{"compound": "ordered W₀.₈₇₅Mo₀.₁₂₅", "space_group": "Im3̄m, No. 229", "system": "absolute temperature 300 K", "method": "r2SCAN", "median free path (heat carriers) [nm]": 110, "median speed (heat carriers) [km/s]": 2.6, "median lifetime (heat carriers) [ps]": 49}
{"compound": "CoGaTeO₆", "space_group": "P4₂nm, No. 102", "system": "absolute temperature 600 K", "method": "r2SCAN+U", "median free path (heat carriers) [nm]": 43, "median speed (heat carriers) [km/s]": 4.2, "median lifetime (heat carriers) [ps]": 7.9}
{"compound": "Fe₃Ge₂O₈", "space_group": "P2₁/c, No. 14", "system": "absolute temperature 300 K", "method": "r2SCAN+U", "median free path (heat carriers) [nm]": 70, "median speed (heat carriers) [km/s]": 3.5, "median lifetime (heat carriers) [ps]": 15}
{"compound": "Ba2CaCuMn2F14", "space_group": "C2/c", "system": "at 300 K", "method": "r2SCAN+U", "median free path (heat carriers) [nm]": 15, "median speed (heat carriers) [km/s]": 2.2, "median lifetime (heat carriers) [ps]": 6.2}